[r²SCAN] intrinsic stacking fault lying in the (111) plane of random substitutional fcc Cu0.75Pd0.25, segregation not included (remark: this method missed its lab check): fault energy = 57.9 mJ/m²
[transition-state theory on HSE06-D3(BJ)//r2SCAN+rVV10 with a CCSD(T) cluster correction] Si(100)-2×1 with the dangling bond of every dimer atom saturated by one F, etch step (*O)2(*SiF)SiF + HF(g) → (*O)2SiF2 + *SiHF (HF breaking the Si-Si dimer bond; O inserted in two of its back bonds), 1.18 nm² surface cell (remark: r2SCAN+rVV10 missed its lab check on barriers): log10 of the rate of crossing the barrier in s⁻¹ (from the gas at 1 Torr, per free site, 25 °C) = -25.2, log10 of the rate of crossing the barrier in s⁻¹ (from the gas at 1 Torr, per free site, 250 °C) = -13.1, log10 of the rate of crossing the barrier in s⁻¹ (from the gas at 1 Torr, per free site, 600 °C) = -6.6, log10 of the rate constant of crossing the barrier in s⁻¹ (from the adsorbed state, 25 °C) = -18.7, log10 of the rate constant of crossing the barrier in s⁻¹ (from the adsorbed state, 250 °C) = -5.4
[r2SCAN+rVV10] uncovered Ru(0001) surface, reaction C5H5* → C5H4* + H* (ligand's decomposition on a metal; following CpH → C5H5* + H), 1.01 nm² surface cell: activation barrier = 0.91 eV, reverse barrier = 0.59 eV
[r2SCAN on r2SCAN+rVV10 geometries] porous organosilicate glass (SiCOH) with two methyl groups to three Si (modelled as Si27C18O45H54), reaction Si-CH3 + NH3 → Si-NH2 + CH4 of one molecule with one Si-CH3 bond, at one 1.84 Å bond picked for a low transition state, with the attacked Si bonded to 3 O and 1 C, and the leaving C to 3 H and 1 Si at angles of 109°, 112° and 112° to the bond (remark: barely checked against measurements; the glass is a bond-switching model; probably about 0.2 eV too low, to judge by coupled cluster on molecules): transition-state energy (relative to the free gas and the empty glass) = 2.11 eV, activation barrier (from the molecule's lowest state beside the bond) = 2.28 eV